Crystal  Symmetry  System  Functional  Result
ZrMoC2  R-3m  -2.4% uniaxial strain along [0001]  DFT-LDA  electronic DOS in a window of about ±0.2 eV centered on the Fermi energy 0.336 states/eV per atom; mean Fermi velocity ⟨vF⟩ 4.968 10⁵ m/s; strain-induced change in total energy 9.250 meV atom⁻¹; uniaxial stress (+ tensile, − compressive) -11.16 GPa
LiMgH2  P4/mmm  on the lattice of LiZnH2  r2SCAN meta-GGA  electronic DOS in a window of about ±0.2 eV centered on the Fermi energy 0.184 states/eV per atom; mean Fermi velocity ⟨vF⟩ 6.977 10⁵ m/s